DFT results

r2SCAN-L gives Pd3Zn2In intermetallic (P4/mmm) (-3.6% [100] uniaxial strain, lateral dimensions fixed) an average DOS within approximately ±0.2 eV of the Fermi level of 0.330 states/eV per atom.
HSE06 predicts that Cu7Au2 intermetallic (P-31m) has an average DOS within approximately ±0.2 eV of the Fermi level of 0.204 states/eV per atom.
PET-OMat-S (machine-learned potential) predicts that NiReS4 (Cmmm) has a cell volume per atom of 17.3 A^3/atom.
LDA predicts that ordered Si0.375Ge0.625 (P-43m) has an E_form of 0.02 eV/atom.
HSE06 predicts that TaNbNiAl5 intermetallic (Pmm2) has a calculated bandgap of 0.00 eV.
PET-OMat-S (machine-learned potential) gives TaPt6Sn (P4/mmm) a min. optical phonon freq. at Γ (imag. as negative) of 53.85 cm^-1.
LMBJ predicts that Cs2MnF4 (cesium manganese fluoride) (I4/mmm) (remark: not the ground state) has a net spin moment of 0.71 μB per atom.
SevenNet-l3i5 (machine-learned potential) predicts that MoP2 (molybdenum phosphide) (C2/m) has an E_form of -0.59 eV/atom.
HSE06 predicts that ordered BeSe0.5S0.5 (P-4m2) (remark: doubtful: it includes the strain energy of another functional's geometry) has an E_form of -1.05 eV/atom.
LDA gives BaSrTl4O4 (barium strontium thallium oxide) (P2/m) a m_e* of 0.26 m_e.
RPA@PBEsol predicts that MnFe4Co2Ni intermetallic (I4/mmm) (remark: doubtful: it includes the strain energy of another functional's geometry) has an E_form of -0.02 eV/atom.
HSE06+D3(BJ) gives W3TaSSe7 (P3m1) (-0.5% [11-20] uniaxial strain) a calculated bandgap of 0.00 eV.